When the step CH₃OH* + Cl* → CH₃O* + HCl* on Rh(211) with a preadsorbed Cl coverage of 5.6 nm⁻² (supercell area of 1.07 nm²) is calculated with optB88-vdW//rev-vdW-DF2 (remark: the same calculation in rev-vdW-DF2 missed its lab check on clean surfaces' barriers), the activation barrier from the separately adsorbed reactants is 0.99 eV and the reverse activation barrier from the separately adsorbed products is 0.15 eV.
When the reaction cyclo[CH(O)CHCHCHCH]* + O* → cyclo[CCHCH(O)CHCH]* + OH* on Ir(100) is calculated with optB88-vdW//rev-vdW-DF2 (remark: the same calculation in rev-vdW-DF2 missed its lab check; the barrier may be too low, as DFT didn't follow the whole path), the activation barrier from the separately adsorbed reactants is 1.27 eV.
We ran RPBE//rev-vdW-DF2 on the reaction MoH2Cp2* + O* → MoH2(Cp)* + cyclo[CH(O)CHCHCHCH]* on Mo(110) (remark: an adsorbate's ring lies on the surface, and has nearly left its metal) and found that its activation barrier from the separately adsorbed reactants is 2.51 eV.
We ran optB88-vdW//rev-vdW-DF2 on the reaction Si3H8* + F* → SiH3SiH2SiH2* + HF* on Si-terminated IrSi(011) (axes b < a < c) precovered with 5.1 F per nm² (supercell area of 1.57 nm²) (remark: the same calculation in rev-vdW-DF2 missed its lab check on clean surfaces' barriers; an adsorbed state may be short-lived; it may split as it lands; the surface itself rearranges; the layer rearranges into a higher form than its reference, and a lower one may exist; the barrier may be too high, as the path starts above the reactants' lowest state; only an estimate, as no saddle converged; further bonds break past the saddle) and found that its activation barrier from the separately adsorbed reactants is 1.54 eV.